First-principles data

Crystal; System; Method; Minimum Zr–C interatomic distance in charge state +1 [Å]; Distance of the Zr atom from the lattice site, charge +1 [Å]; Minimum Zr–Si interatomic distance in charge state 0 [Å]; Distance of the Zr atom from the lattice site, charge 0 [Å]; Minimum Zr–C interatomic distance in charge state -1 [Å]; Distance of the Zr atom from the lattice site, charge -1 [Å]
4H-carborundum; Zr_C defect, on the 2a site with 4 Si neighbours at a mean 1.89 Å; HSE06; 2.31; 0.97; 2.31; 0.99; 2.30; 0.97